According to hybrid DFT (HSE06), IK₄Pd₆Se₁₂Tl₃ (R3) has an average volume per atom of 28.2 Å^3/atom. At the DFT (r2SCAN) level, AlB₈Mg₂Ti (Pmmm) (spin-orbit: if heavy) shows a r2SCAN resistivity of a square wire of width 8 nm at room temperature, including any spin-orbit correction of 34.9 μΩ-cm. At the r2SCANh level, BaF₄O₃Ti₂ (Fmm2) shows an average volume per atom of 14.8 Å^3/atom. According to PBE0, ordered Cd₀.₁₅Zn₀.₈₅O (Pmm2) has an E_f of -1.45 eV per atom. According to rev-vdW-DF2, SbTe (P3̄m1) has a net magnetic moment μ of 0.00 Bohr magnetons per atom. At the Meep, on r2SCAN with the gap of HSE06 level, BeHg₂Te₃ (Cc) (gap: HSE06, wavelength: 225, period: 100, width: 30, height: 150) shows a wire-grid polarisation extinction ratio for 225 nm light of 36.3 dB and a transmittance of the wire-grid polariser at a wavelength of 225 nm of 37 %. At the rev-vdW-DF2 level, CuS₂ (copper disulphide) (P4̄2₁m) shows a net magnetic moment μ of 0.00 Bohr magnetons per atom. According to DFT (r2SCAN), Ba2CaZn2As2F4 (I4/mmm) has a net magnetic moment μ of 0.00 Bohr magnetons per atom. According to DFT (r2SCAN), Lu₂S₅Sc₄Si (C2/m) has a ratio of the two largest principal plasma energies (smaller/larger) of 0.95, a fraction of incident solar radiation absorbed by a flat surface of 46 %, a light transmittance τ_v of a layer of thickness 200 nm under daylight illumination of 1 %, a plasmonic quality factor −ε_1/ε_2 at 555 nm of 0.00, a reflectance (555 nm) of 21 % and a reflectance contrast between polarisations at 555 nm of 3 points. At the AMSET without the carriers' screening of phonons (r2SCAN's bands fitted to HSE06's, with spin-orbit coupling) level, BaBiHgNa (F4̄3m) (temperature: 300, bands: hse06, carriers: holes, doping: 19) shows a Fröhlich scattering rate for holes in the pristine material at room temperature of 42.1 per ps and a Seebeck coefficient calculated with AMSET at room temperature and a hole concentration of 10¹⁹ cm⁻³ of 364 μV K⁻¹. At the DFT (r2SCAN) level, GaLiOsW (F4̄3m) shows a net magnetic moment μ of 0.00 Bohr magnetons per atom. According to r2SCAN+rVV10, with independent particles, AgB₃Re₂ (P3̄m1) (gap: HSE06, wavelength: 193, period: 100, width: 30, height: 150) has a n (film, λ = 193 nm) of 2.02 and a k_film(193 nm) of 2.14.